{"compound": "Au₄Ag₂Cd₃", "space_group": "C2/m, #12", "system": "under biaxial strain of -1.6% in the (010) plane", "method": "HSE12s", "calculated band-gap energy [eV]": 0.0}
{"compound": "HfZr₂S₂Te₄", "space_group": "Cm, #8", "system": "under biaxial strain of -1.2% in the (001) plane", "method": "SG4", "calculated band-gap energy [eV]": 0.0}